When orthorhombic Cu2BeSiTe4 (Pmn2_1, orthorhombic) is calculated with r²SCAN+rVV10, the volume per atom is 24.7 Å^3/atom. We ran r2SCAN on triclinic GaAlB2O5 (P1, triclinic) (spin polarization neglected) and found that its volume per atom is 11.6 Å^3/atom. When orthorhombic LiAlCr2V2O8 (C222_1, orthorhombic) is calculated with r²SCAN+U, the formation energy is -2.61 eV atom⁻¹. When cubic Mg6MnVO8 (Fm-3m, cubic) is calculated with r²SCAN+U, the magnetization M is 0.12 μB per atom.